{"compound": "In2AlPAs2 (010)", "space_group": "Cm, No. 8", "system": "6.2 Å film", "method": "DFT-LDA", "surface energy [J/m²]": 0.8}
{"compound": "SnSiO4 (100)", "space_group": "Pmn2_1, No. 31", "system": "4.5 Å film", "method": "HSE06+D3(BJ)", "remark": "doubtful: the cell's symmetry or starting geometry may have kept it from a lower structure", "calculated smallest direct gap [eV]": 0.772}
{"compound": "WAlSb", "space_group": "Fmm2, No. 42", "method": "AM05", "calculated band gap [eV]": 0.0}
{"compound": "alpha-titanium(III) oxide (0001)", "system": "7.0 Å film", "method": "r²SCAN", "surface energy [J/m²]": 1.8}